Computed values

With r²SCAN+rVV10, we obtain for Sb at the Mg position in Mg6TiO8 in Fm-3m (1 in 24) (remark: doubtful) a total magnetization of the cell of 1 μ_B.